Calculated properties

At the HSE06 level, a neutral N antisite on the Cl site in CuH3NCl [I213] (48-site supercell, all Δμ = 0 relative to the elemental phases) (remark: doubtful: it includes the strain energy of another functional's geometry) shows a defect formation enthalpy ΔH_f of 5.5 eV.